hybrid DFT (HSE06) predicts that the orthorhombic Au<sub>5</sub>Ag<sub>6</sub>Cu (001) surface (#71) (t<sub>film</sub> = 6.0 Å) has a computed E<sub>g</sub> of 0.00 eV.

TM predicts that monoclinic AgTl<sub>3</sub>Te<sub>2</sub> (#14) has a computed E<sub>g</sub> of 0.54 eV.

hybrid DFT (HSE06) predicts that the monoclinic Ca<sub>2</sub>Pd<sub>2</sub>Ga (010) surface (#15) (t<sub>film</sub> = 11.3 Å) has a computed E<sub>g</sub> of 0.00 eV.

r2SCAN+D3(BJ)-ATM gives monoclinic Ta<sub>5</sub>NbC<sub>3</sub>Se<sub>6</sub> (#8) a computed E<sub>g</sub> of 0.00 eV.

HSE12s gives the tetragonal Ni<sub>8</sub>P (110) surface (#139) (t<sub>film</sub> = 10.3 Å) a computed E<sub>g</sub> of 0.00 eV.

HSEsol gives the tetragonal Mn<sub>2</sub>Fe<sub>3</sub>Pd<sub>3</sub>Ni<sub>2</sub> (110) surface (#99) (t<sub>film</sub> = 7.6 Å) (remark: not the ground state) a computed E<sub>g</sub> of 0.00 eV.

hybrid DFT (HSE06) predicts that monoclinic Sr<sub>4</sub>Mg<sub>4</sub>GaSiSn<sub>2</sub> (#6) has a computed E<sub>g</sub> of 0.00 eV.

HISS predicts that Mn2Fe (C2/m) has a computed E<sub>g</sub> of 0.00 eV.

DFT-PBEsol predicts that the trigonal WMo<sub>2</sub>AlN<sub>4</sub> (11-20) surface (#156) (t<sub>film</sub> = 4.4 Å) (remark: doubtful: a missing or small moment may come from starting with too little spin, or none) has a computed E<sub>g</sub> of 0.00 eV.

rVV10 gives a sheet of rhombohedral SiSbSe<sub>3</sub> (#148) (1L) a computed E<sub>g</sub> of 1.08 eV.

r2SCAN-L gives rhombohedral AuInO<sub>2</sub> (#166) (remark: doubtful: the gap is so narrow that the bands may be crossed or inverted) a computed E<sub>g</sub> of 0.14 eV.

HLE17 predicts that the trigonal GaAl<sub>5</sub> (10-10) surface (#164) (t<sub>film</sub> = 7.4 Å) has a computed E<sub>g</sub> of 0.00 eV.